Computed values

Crystal	Symmetry	Theory	E − E(P63mc, form 1) [meV/atom]
zinc-blende ZnS	F-43m, no. 216	PET-OMat-S+D3(BJ) (machine-learned potential)	-0.96